Simulation summary

cubic Al4SbBi3 (P-43m, no. 215) by LDA (remark: doubtful: the gap is so narrow that the bands may be inverted) => me* 0.02 m0
BaSr2Bi2 (P-3m1) by PBEsol+D3 (remark: doubtful: it relaxed to a cell whose proportions differ from the given one's by over 8%) => me* 0.10 m0
cubic Ti4Ir3RhSb4 (P-43m, no. 215) by LDA => me* 0.63 m0
tetragonal CdSiSb2 (I-42d, no. 122) by PBEsol (remark: doubtful: the gap is so narrow that the bands may be inverted) => me* 0.02 m0